DFT results

Within DFT-PBEsol, the (010) surface plane of Ba$_{2}$CN$_{2}$I$_{2}$ (space group #12) (d$_{slab}$ = 11.9 Å) is found to have an ionization potential (IP) of 4.86 eV. Within DFT (r2SCAN), the (100) surface plane of MgCdZnTe$_{3}$ (space group #44) (d$_{slab}$ = 8.9 Å) is found to have an ionization potential (IP) of 5.66 eV. Within DFT (r2SCAN), As substituting for S in a sheet of Ga2SeS (1 in 8) is found to have an ionization potential (IP) of 5.88 eV. Within DFT-PBEsol, the (001) surface plane of ZrTaO$_{4}$ (space group #14) (d$_{slab}$ = 10.5 Å) is found to have an ionization potential (IP) of 3.89 eV. A neutral Ti-on-Hf antisite defect (Ti$_{\mathrm{Hf}}$) (site 2 of 4) in a sheet of ordered Hf$_{0.8}$Ti$_{0.2}$S$_{0.2}$Se$_{1.8}$ (30-atom supercell) was studied in HLE17, where its ionization potential (IP) equals 7.20 eV. Within HISS, the (100) surface plane of NaAuO$_{2}$ (space group #63) (d$_{slab}$ = 7.2 Å) is found to have an ionization potential (IP) of 6.24 eV. A neutral Cl vacancy (V$_{\mathrm{Cl}}$) (1-fold site) in a sheet of AgAuCl$_{4}$ (36-atom supercell) was studied in r²SCAN+D3(BJ)-ATM, where its ionization potential (IP) equals 6.98 eV. An Al-on-Cu substitution (Al$_{\mathrm{Cu}}$) in a sheet of Cu$_{2}$CrSe$_{4}$ (1/8 substitution) was studied in HISS (remark: doubtful), where its ionization potential (IP) equals 6.06 eV. The (001) surface plane of BaWO$_{4}$ (space group #11) (d$_{slab}$ = 7.3 Å) was studied in SOGGA (remark: doubtful: the result may owe much to the strain of another method's geometry), where its ionization potential (IP) equals 5.82 eV. The (11$\bar{2}$0) surface plane of ordered BaSe$_{0.5}$Te$_{0.5}$ (space group #166) (d$_{slab}$ = 19.0 Å) was studied in DFT-PBEsol, where its ionization potential (IP) equals 3.97 eV. Within SOGGA, the (010) surface plane of beta-UCdO$_{4}$ (d$_{slab}$ = 3.5 Å) is found to have an ionization potential (IP) of 6.59 eV. The (001) surface of PbTe2 (space group Pnnm) (9.5 Å film) was studied in DFT-PBEsol, where its ionization potential (IP) equals 4.44 eV. Within PBEsol+D3(BJ), a sheet of ordered BiSbS$_{1.5}$Se$_{1.5}$ (remark: doubtful) is found to have an ionization potential (IP) of 5.36 eV. Within DFT (r2SCAN), a sheet of Sb$_{2}$STe$_{2}$ (remark: doubtful) is found to have an ionization potential (IP) of 5.56 eV. The (010) surface of LiMnF4 (space group P21/c) (11.6 Å film) was studied in hybrid DFT (HSE06), where its ionization potential (IP) equals 9.05 eV. Within PBEsol+D3, the (11$\bar{2}$0) surface plane of MgCu$_{2}$Se$_{2}$ (space group #166) (d$_{slab}$ = 3.9 Å) is found to have an ionization potential (IP) of 5.06 eV. A sheet of ordered PtS$_{1.5}$Se$_{0.5}$ was studied in HSEsol, where its ionization potential (IP) equals 6.70 eV. Within HSE06+D3, a sheet of AgCrO$_{3}$F (space group #12) (2 ML) is found to have an ionization potential (IP) of 8.82 eV. The (100) surface plane of ordered In$_{0.8}$Ga$_{0.2}$As$_{0.4}$Sb$_{0.6}$ (space group #44) (d$_{slab}$ = 4.4 Å) was studied in DFT-PBEsol, where its ionization potential (IP) equals 4.85 eV. The (010) surface plane of Cd$_{2}$HgTe$_{3}$ (space group #44) (d$_{slab}$ = 13.8 Å) was studied in hybrid DFT (HSE06), where its ionization potential (IP) equals 5.50 eV. The (010) surface plane of ordered Cd$_{0.5}$Hg$_{0.5}$S$_{0.25}$Te$_{0.75}$ (space group #8) (d$_{slab}$ = 9.0 Å) was studied in DFT (r2SCAN), where its ionization potential (IP) equals 5.49 eV. The (010) surface of Sc3Ga2N5 (space group Immm) (8.9 Å film) was studied in DFT-PBEsol, where its ionization potential (IP) equals 4.17 eV. A (11-20) film of MgTi$_{3}$O$_{6}$ (~8 Å thick, indexed on the ordered crystal's axes, outermost O replaced by C) was studied in DFT (r2SCAN), where its ionization potential (IP) equals 5.06 eV. A sheet of ordered W$_{0.5}$Mo$_{0.5}$SeTe (space group #8) (1L) was studied in r²SCAN-L, where its ionization potential (IP) equals 4.97 eV. A neutral Mn-on-Mg antisite in a sheet of Mg2MnCl6 (27-atom cell) was studied in vdW-DF, where its ionization potential (IP) equals 6.54 eV. Within HISS, a sheet of MgMn2Cl6 (space group C2/m) (2 layers) (remark: not the ground state) is found to have an ionization potential (IP) of 8.50 eV. The (100) surface plane of LuHOSe (space group #11) (d$_{slab}$ = 15.2 Å) was studied in N12-SX, where its ionization potential (IP) equals 5.48 eV. Within hybrid DFT (HSE06), the (010) surface plane of Mg$_{2}$Ta$_{2}$O$_{7}$ (space group #2) (d$_{slab}$ = 10.3 Å) is found to have an ionization potential (IP) of 7.77 eV. Within hybrid DFT (HSE06), the (001) surface plane of LaSbO$_{4}$ (space group #15) (d$_{slab}$ = 8.2 Å) is found to have an ionization potential (IP) of 6.77 eV. A (001) film of KNaZnSe$_{2}$ (~8 Å thick, indexed on the ordered crystal's axes, outermost Se replaced by Te) was studied in hybrid DFT (HSE06), where its ionization potential (IP) equals 5.28 eV. The (010) surface of Sr2ScBiO6 (space group P21/c) (11.6 Å film) was studied in DFT-PBEsol, where its ionization potential (IP) equals 5.98 eV. A sheet of AuCoF$_{6}$ was studied in LDA+U, where its ionization potential (IP) equals 8.60 eV.